Calculated properties

Within harmonic transition-state theory on RPBE//rev-vdW-DF2, the Langmuir–Hinshelwood step cyclo[C(C(C)(CH₃))CHCHC(CH₂)CHCH](a) + O(a) → cyclo[C(C(C)(CH₂))CHCHC(CH₂)CHCH](a) + OH(a) over Ru(0001) (remark: the barrier may be too low, as DFT didn't follow the whole path) is found to have a log10 of the forward rate constant in s⁻¹ (200 °C, per site at unit coverages) of -2.7, a log10 of the forward rate constant in s⁻¹ (300 °C, per site at unit coverages) of 0.0, a log10 of the forward rate constant in s⁻¹ (400 °C, per site at unit coverages) of 1.9 and a log10 of the backward rate constant in s⁻¹ (300 °C, per site at unit coverages) of 7.9. the reaction CCHCHCH(O)CC* → CCHCHCHO* + C2* on Mo(321) was studied in harmonic transition-state theory on r2SCAN+rVV10//rev-vdW-DF2 (remark: the same calculation in rev-vdW-DF2 missed its lab check on barriers; the barrier may be too low, as DFT didn't follow the whole path), where its log10 of the forward rate constant in s⁻¹ (200 °C) equals 9.1, its log10 of the forward rate constant in s⁻¹ (300 °C) equals 9.9, its log10 of the forward rate constant in s⁻¹ (400 °C) equals 10.5 and its log10 of the backward rate constant in s⁻¹ (300 °C, per site at unit coverages) equals 2.0.